Si₀.₅Ge₀.₅(100)(2×1) with two H per dimer (one on each atom), etch step (*Ge)(*Si)GeF2 + HF(g) + H2O(g) → (*Si)GeF3 + *GeH + H2O(g) (HF breaking the Ge-Ge back bond, with H2O as the proton's relay; once the site has reacted with 1 HF), reactive Ge, pre-reaction bond lengths F 1.75, F 1.77, Si 2.39, Ge 2.42 Å, 2.42 Å bond broken, 1.22 nm² supercell by r2SCAN+rVV10 (remark: one random arrangement of the alloy) → zero-point correction to the activation barrier (from the adsorbed state) -0.10 eV, zero-point correction to the transition-state energy (relative to the separated reactants) 0.07 eV, zero-point correction to the co-adsorption energy of both molecules before reaction 0.18 eV, zero-point correction to the reaction energy (from the separated reactants to the separated products) 0.01 eV
hexagonal La₂O₃(0001) hydroxylated to 10.0 OH/nm², reaction O-H* + WF6 → O-WF5* + HF (first ligand exchange), lateral cell area of 1.20 nm² by r2SCAN+rVV10 (remark: a more strongly bound state lies off this path; other bonds change too) → zero-point correction to the activation barrier (from the adsorbed state) -0.01 eV, zero-point correction to the adsorption energy before reaction 0.03 eV
otherwise hydrogen-covered silicon (001)-(2×1) surface, reaction P(SiH3)3(g) → P(SiH3)2* + SiH3* (dissociative adsorption) at neighbouring atoms of two dimers in one row (bare Si and bare Si), lateral cell area of 2.36 nm² by r2SCAN+rVV10 → zero-point correction to the activation barrier (from the adsorbed state) -0.03 eV, zero-point correction to the transition-state energy (relative to the separated reactants) -0.01 eV, zero-point correction to the adsorption energy before reaction 0.02 eV, zero-point correction to the reaction energy (from the separated reactants to the product) 0.01 eV
bare Ag(111), reaction NH3 → NH2* + H* (dissociative adsorption), 1.15 nm² cell by r2SCAN+rVV10 → zero-point correction to the activation barrier (from the adsorbed state) -0.26 eV, zero-point correction to the transition-state energy (relative to the separated reactants) -0.18 eV, zero-point correction to the adsorption energy before reaction 0.07 eV, zero-point correction to the reaction energy (from the separated reactants to the product) -0.11 eV
Ge(111), with one H on each top Ge atom, etch step (*Ge)GeHCl2 + HCl(g) → *GeH + GeHCl3(g) (HCl breaking the last Ge-Ge back bond), 1.25 nm² cell by r2SCAN+rVV10 → zero-point correction to the activation barrier (from the adsorbed state) -0.05 eV, zero-point correction to the transition-state energy (relative to the separated reactants) -0.03 eV, zero-point correction to the adsorption energy before reaction 0.02 eV, zero-point correction to the reaction energy (from the separated reactants to the separated products) 0.04 eV
AlN(101̄0) with every surface Al capped by one NH₂ and every surface N by one H, reaction N-AlH2(NMe3)* + NH3 → N-AlH(NH2)(NMe3)* + H2 (co-reactant's ligand exchange; following N-H* + AlH3(NMe3) → N-AlH2(NMe3)* + H2; the grafted Al is bonded to one N and two NH2 of the surface), lateral cell size 0.93 nm² by r2SCAN+rVV10 → zero-point correction to the activation barrier (from the adsorbed state) -0.06 eV, zero-point correction to the transition-state energy (relative to the separated reactants) 0.03 eV, zero-point correction to the adsorption energy before reaction 0.08 eV
clean (2×2)-reconstructed GaAs(111)B surface, reaction PH2C(CH3)3(g) → PHC(CH3)3* + H* (dissociative adsorption) at two atoms of one trimer (bare As and bare As), lateral cell area of 1.66 nm² by r2SCAN+rVV10 → zero-point correction to the activation barrier (from the adsorbed state) -0.10 eV, zero-point correction to the transition-state energy (relative to the separated reactants) -0.09 eV, zero-point correction to the adsorption energy before reaction 0.00 eV, zero-point correction to the reaction energy (from the separated reactants to the product) -0.02 eV
α-quartz SiO₂(101̄0) with 7.6 vicinal silanol groups per nm², reaction O-H* + AlMe3 → O-AlMe2* + CH4 (first ligand exchange), lateral cell area of 1.31 nm² by r2SCAN+rVV10 → zero-point correction to the activation barrier (from the adsorbed state) -0.09 eV, zero-point correction to the transition-state energy (relative to the separated reactants) -0.04 eV, zero-point correction to the adsorption energy before reaction 0.06 eV, zero-point correction to the reaction energy (from the separated reactants to the separated products) 0.04 eV
F-terminated bixbyite In₂O₃(111) (3.4 F nm⁻²), ligand transfer F* + BCl3 → Cl* + BFCl2, which hands Cl to a top In atom (originally bonded to 3 O and 3 F), A = 1.78 nm² per surface cell by r2SCAN+rVV10 (remark: the reagent may bind far more strongly at the surface's O) → zero-point correction to the activation barrier (from the adsorbed state) -0.01 eV, zero-point correction to the adsorption energy before reaction 0.05 eV
H-terminated InN(0001) apart from the reaction site, reaction C2H5* → H* + C2H4(g) (β-hydride elimination; the group's β H atom goes to the In atom that bore the alkyl) at two neighbouring top atoms (In-C2H5 and In-H), 0.75 ML H coverage, 1.30 nm² surface cell by r2SCAN+rVV10 → zero-point correction to the activation barrier -0.03 eV, zero-point correction to the reaction energy (to the separated products) -0.20 eV
hydroxylated α-Al₂O₃(0001) surface with 15.3 nm⁻² of bridging OH, reaction O-H* + Sn(iPr)(NMe2)3 → O-Sn(iPr)(NMe2)2* + HNMe2 (first ligand exchange), lateral cell size 1.37 nm² by r2SCAN+rVV10 (remark: the saddle may be that of another motion) → zero-point correction to the activation barrier (from the adsorbed state) 0.01 eV, zero-point correction to the transition-state energy (relative to the separated reactants) 0.01 eV
bare β-Si3N4(0001), reaction Ti(NMe2)4 → Ti(NMe2)3* + NMe2* (dissociative adsorption), 1.50 nm² cell by r2SCAN+rVV10 → zero-point correction to the activation barrier (from the adsorbed state) -0.04 eV, zero-point correction to the transition-state energy (relative to the separated reactants) 0.05 eV, zero-point correction to the adsorption energy before reaction 0.09 eV
LiF(100), ligand transfer F* + SiF3Cl → Cl* + SiF4, which hands Cl to a top Li atom (originally bonded to 5 F), A = 1.18 nm² per surface cell by r2SCAN+rVV10 → zero-point correction to the activation barrier (from the adsorbed state) 0.01 eV, zero-point correction to the transition-state energy (relative to the separated reactants) 0.00 eV, zero-point correction to the adsorption energy before reaction -0.01 eV, zero-point correction to the reaction energy (from the separated reactants to the separated products) 0.02 eV
pristine In₀.₅Ga₀.₅As(110), etch step *AsH + HF(g) → F (on 1 Ga) + *AsH-H (HF splitting its H-F bond; once the site has reacted with 1 HF), 1.46 nm² slab model by r2SCAN+rVV10 (remark: the alloy is an ordered stand-in) → zero-point correction to the activation barrier (from the adsorbed state) -0.03 eV, zero-point correction to the transition-state energy (relative to the separated reactants) 0.02 eV, zero-point correction to the adsorption energy before reaction 0.05 eV, zero-point correction to the reaction energy (from the separated reactants to the product) 0.00 eV
clean InP(110) surface, etch step (*Cl)(*PCl)InCl2 → the surface without it + InCl3(g) (InCl3 leaving; once the site has reacted with 3 Cl2), A = 1.47 nm² per surface cell by r2SCAN+rVV10 (remark: it's only for a move to another site; the saddle may be that of another motion) → zero-point correction to the activation barrier -0.02 eV
bare Co(0001) facet, reaction H2O → OH* + H* (dissociative adsorption), lateral cell area of 0.84 nm² by r2SCAN+rVV10 → zero-point correction to the activation barrier (from the adsorbed state) -0.21 eV, zero-point correction to the transition-state energy (relative to the separated reactants) -0.13 eV, zero-point correction to the adsorption energy before reaction 0.07 eV, zero-point correction to the reaction energy (from the separated reactants to the product) -0.04 eV